Task: estimate the r2SCAN meta-GGA result for an O atom (bonded to 2 In, 1 Ga and 1 Zn; 2.74 Å from the defect) at an O vacancy holding two H (charge 0; as two H on metals; the missing O was bonded to 3 In; nearest metals In at 2.1 Å, In at 2.1 Å, In at 2.1 Å, Ga at 3.2 Å and Zn at 3.7 Å) in amorphous 1:2:1 indium-gallium-zinc oxide (remark: not checked against measurements; a learned potential made the glass; with the core hole its sign may differ).
Answer: O 1s XPS binding energy shift (initial-state approximation) referenced to the mean of all O sites in the defect-free film -0.27 eV and initial-state O 1s core-level binding energy shift relative to the same atom in the defect-free structure -0.18 eV

Task: estimate the rev-vdW-DF2 result for CH4 adsorbed on Si-terminated tetragonal MoSi2(112) (remark: this method missed its lab check on binding energies).
Answer: adsorption free energy in the harmonic approximation at 200 °C and 10 Pa 0.65 eV, adsorption free energy in the harmonic approximation at 300 °C and 10 Pa 0.80 eV and adsorption free energy in the harmonic approximation at 400 °C and 10 Pa 0.95 eV

Task: estimate the PBEsol on HSE06 geometries result for a native Zr interstitial (Zr_i) in monoclinic zirconium oxide (charge -1, spin 1/2, about C1 symmetry, nucleus: Zr with 7 O at 2.10 to 2.36 Å and 1 Zr at 2.63 Å, 5.11 Å from the atom with the most spin) (remark: not checked against measurements).
Answer: e²qQ/h (⁹¹Zr) 40.2 MHz

Q: What does r²SCAN+rVV10 give for the reaction O-SiH3* + H2O2 → O-SiH2(OOH)* + H2 (co-reactant's ligand exchange; following O-H* + SiH3(NiPr2) → O-SiH3* + HNiPr2; the grafted Si is bonded to one O of the surface) on hydroxylated (101) surface of α-cristobalite SiO2, 4.9 OH nm⁻², all single silanols (surface supercell of 1.63 nm²) (remark: not checked against measurements)?
A: The pre-reaction adsorption energy, negative when bound is -0.73 eV, the E(separated products) − E(separated reactants) is -1.07 eV, the reaction energy from separated reactants to separated products, best site found is -1.32 eV, the reaction energy from separated reactants to adsorbed products, before desorption is -1.15 eV and the energy needed to release the adsorbed product into the gas phase is 0.09 eV.

Q: What does PBE0-D3(BJ)/SMD//B3LYP-D4 with 12 explicit outer waters give for the aqueous equilibrium [Co(H2O)6]²⁺ + C10H12N2O8⁴⁻ ⇌ [Co(C10H12N2O8)(H2O)]²⁻ + 5 H2O (ligand, in any protonation state: ethylenediaminetetraacetate) (remark: the same calculation in ωB97M-V/SMD missed its lab check; the method's mean absolute error on like measurements is 2.2 log units)?
A: The decadic logarithm of the complexation constant at 25 °C is 35.2.

Task: estimate the HSE06 hybrid DFT result for substitutional Y on the Al site adjacent to the Al vacancy (Y_Al–V_Al) in AlN (aluminum nitride) (lowest-energy structure taken separately for each charge) (remark: not checked against measurements).
Answer: ΔEf (q = -2, EF = E_VBM) at a hydrostatic volume change ΔV/V0 = -1.5% 264 meV, ΔEf (q = -2, EF = E_VBM) at a hydrostatic volume change ΔV/V0 = +1.5% -277 meV, formation energy at -2% (001) biaxial strain relative to the unstrained crystal, charge state -2, Fermi level at the valence band maximum 1046 meV, formation energy at +2% (001) biaxial strain relative to the unstrained crystal, charge state -2, Fermi level at the valence band maximum -1271 meV, strain-induced shift in formation energy for the lowest-energy defect orientation, uniaxial stress along [100], -1% strain, q = -2, EF = E_VBM 203 meV and strain-induced shift in formation energy for the lowest-energy defect orientation, uniaxial stress along [100], +1% strain, q = -2, EF = E_VBM -226 meV

Task: estimate the optB86b-vdW on r²SCAN geometries result for interstitial W in Ti3SiC2 (P63/mmc) (remark: not checked against measurements).
Answer: impurity formation energy of W with μ_W = E_bulk(W) 2.83 eV

Task: estimate the r²SCAN+rVV10 result for H2S adsorption on SH- and H-covered Ge(100)-2×1, one SH and one H per dimer, all SH on the same side of the row (molecular adsorption, coverage 0.78 nm⁻²).
Answer: shortest H···S hydrogen-bond distance in S-H···S, adsorbate as donor 2.63 Å and maximum adsorption-induced S–H bond length change 0.007 Å

Task: estimate the PBE0-D3(BJ)//ωB97X-D3(BJ) result for the gas-phase ion-pair formation e⁻ + Si(OH)2 → Si(OH)⁺ + OH⁻ + e⁻ (remark: not checked against measurements).
Answer: reaction threshold energy from thermochemistry at 0 K 10.37 eV

Task: estimate the r²SCAN with a full core hole result for the mean spectrum of 8 random O atoms in a-InZnO (In:Zn = 1:3) (no defects, quench #4, broadening = 1 eV, energy calibrated to expt. ZnO peak) (remark: not checked against measurements; a learned potential made the glass).
Answer: absorption cross-section at the only O K-edge peak 1.05 Mb

Q: What does rev-vdW-DF2//r²SCAN+rVV10 give for the reaction O-H* + Mo(NtBu)2(NMe2)2 → O-Mo(NtBu)2(NMe2)* + HNMe2 (first ligand exchange) on hydroxylated alpha-Al2O3 (0001) surface with 15.3 bridging OH groups per square nanometre (surface supercell of 1.37 nm²) (remark: not checked against measurements)?
A: The pre-reaction adsorption energy, negative when bound is -0.86 eV.

Q: What does binary-encounter-Bethe (BEB) theory on Hartree-Fock orbitals with an ωB97M-V threshold give for gaseous AlCl(OMe) (name: chloro(methoxo)aluminium) (remark: not checked against measurements)?
A: The ionization rate constant Kiz for Maxwellian electrons at Te = 2 eV is 3.4e-16 m³/s, the ionization rate constant Kiz for Maxwellian electrons at Te = 3 eV is 2.4e-15 m³/s, the ionization rate constant Kiz for Maxwellian electrons at Te = 5 eV is 1.4e-14 m³/s and the ionization rate constant Kiz for Maxwellian electrons at Te = 10 eV is 7.2e-14 m³/s.

Q: What does r²SCAN + T-matrix and Boltzmann transport give for substitutional P on the Ge site (P_Ge) in zinc-blende Ge0.5Si0.5 (ordered model, q = +1, n_def = 1×10²⁰ cm⁻³, without phonon-carrier scattering) (remark: this method missed its lab check on dopants that give free carriers; the real, disordered material conducts heat much less well)?
A: The reduction in lattice thermal conductivity at room temperature is 29 % and the excess thermal resistivity at room temperature is 3.2 m K/kW.

Task: estimate the rev-vdW-DF2 result for the elementary step CH2C(O)CHCO* + * → CH2C(CH)O* + CO* on Ru(0001) (remark: this method missed its lab check).
Answer: reaction barrier measured from the adsorbed reactant 0.93 eV

Q: What does ωB97X-D3(BJ) give for gaseous La(iPr-fmd)2⁻ (singlet, anion of: bis(N,N'-diisopropylformamidinato)lanthanum)?
A: The ZPE correction is 11.747 eV.

Q: What does r²SCAN+rVV10 give for a pseudomorphic Pt overlayer on Zn(0001) (3 atomic layers)?
A: The electron work function is 5.34 eV, the shortest distance between the first layer and substrate Zn atoms is 2.71 Å, the net atomic charge from Bader analysis, per first-layer atom is -0.19 e, the layer-resolved Hirshfeld spin moment per atom of the top layer, absolute value is 0.00 μ_B and the top-layer d-band center, εd − EF is -2.71 eV.

Q: What does rev-vdW-DF2 give for atomic Si adsorbed on Si-terminated NiSi2(111)?
A: The closest Si(ads)–Ni(surf) contact is 2.48 Å and the shortest bond between an Si atom of the adsorbate and an Si atom of the surface is 2.50 Å.

Q: What does ωB97M-V/C-PCM//B3LYP-D4 give for the aqueous-phase H3O⁺-promoted hydrolysis of the Si–O linkage in SiF3-OH (associative attack at 1 molar etchant, with 3 more water molecules included explicitly) (remark: this method missed its lab check; probably too high, as the hydronium must stay beside the bond)?
A: The G_rel of the product complex (25 °C, reference: infinitely separated reactants) is 41.2 kJ/mol.

Q: What does HSE06 hybrid DFT give for tetragonal (P42/nmc) Hf0.5Zr0.5O2 with Se on 3.12% of the anion sites (stress-free, one quasi-random Hf16Zr16O62Se2 cell) (remark: the same calculation in r2SCAN+rVV10 missed its lab check; the tetragonal cell is distorted, and is tetragonal only on average; functionals disagree widely)?
A: The mean static relative permittivity at constant strain is 29.2, the lowest principal static κ at fixed strain is 19.7, the intermediate principal low-frequency dielectric constant at constant strain, ionic plus electronic is 32.4 and the largest principal static dielectric constant at fixed strain is 35.6.

Task: estimate the r2SCAN meta-GGA result for an O atom (bonded to 2 In and 1 Ga; 2.85 Å from the defect) at an O vacancy holding one H (charge +1; as H on metal; the missing O was bonded to 1 In and 3 Ga; nearest metals Ga at 2.0 Å, Ga at 2.3 Å, Ga at 2.4 Å, In at 2.5 Å and Ga at 3.7 Å) in a-InGaZnO4 (remark: not checked against measurements; a learned potential made the glass; without the cell's charged background, about 0.2 eV higher per unit of positive charge; with the core hole its sign may differ).
Answer: O 1s XPS binding energy shift (initial-state approximation) referenced to the mean of all O sites in the defect-free film -0.11 eV and initial-state O 1s core-level binding energy shift relative to the same atom in the defect-free structure 0.04 eV

Q: What does r2SCAN meta-GGA give for Ti substituting for Ni at the Σ5 (310)[001] symmetric tilt grain boundary in NiAl with the CsCl structure (solute replacing Ni at 1.2 Å from the GB plane, coverage of 1 atom per 0.78 nm²) (remark: not checked against measurements)?
A: The impurity segregation energy with respect to a substitutional lattice site in bulk NiAl (negative if bound) is -1.48 eV.

Q: What does r²SCAN+rVV10 on rescaled r²SCAN geometries give for H at an interstitial site (H_i) in cubic Mo (molybdenum) (Im-3m, No. 229) (P_H2 = 1 bar, solid solution only, compounds not considered)?
A: The log10 of the equilibrium concentration of dissolved H in atoms per host atom at 100 °C is -11.5, the log10 of the equilibrium concentration of dissolved H in atoms per host atom at 400 °C is -7.7 and the log10 of the equilibrium concentration of dissolved H in atoms per host atom at 800 °C is -5.9.

Task: estimate the optB88-vdW//rev-vdW-DF2 result for Ta(CH2)* → Ta* + CH2* on the Si-terminated (10-12) surface of TaSi2 (remark: the same calculation in rev-vdW-DF2 missed its lab check; the barrier may be too low, as DFT didn't follow the whole path).
Answer: reaction barrier measured from the adsorbed reactant 1.02 eV

Task: estimate the optB88-vdW//r²SCAN+rVV10 result for bis(ethylcyclopentadienyl)ruthenium adsorbed on a full inhibitor layer of dichlorodimethylsilane (bound by SiMe2Cl2 → SiC2H6Cl* + Cl*; 1.7 per nm²), less one molecule per cell, on bare TiN(100) (1.78 nm² cell) (remark: not checked against measurements).
Answer: ΔE_ads for the molecularly adsorbed state (negative = stable) -1.50 eV